First-principles data

According to r²SCAN on a learned potential's paths, Ag migration by the vacancy mechanism in AgH3C5O3S (P-1) (charge: 1, path: the easiest) has a migration barrier of 0.59 eV.
At the DFT-r2SCAN level, a single antimony impurity atom in τ4-Al3FeSi2 (Pbcn) (remark: it replaces Si; with a chemical potential of 0.0 eV for the replaced atom) shows a solution enthalpy referenced to the pure solute element of 0.91 eV.
At the DFT-HSE06 level, the (100) facet of SnSr4Se5 (I4) (SrSe termination above SrSe, SrSe and SrSe, from the bulk band edges) shows an IP of 4.20 eV.
At the DFT-HSE06 level, the (010) facet of gadolinium pyrogermanate (Gd2Ge2O7) (C2/m) (Gd termination above 2 O, from the bulk band edges) shows a conduction band minimum below the vacuum level of 0.68 eV.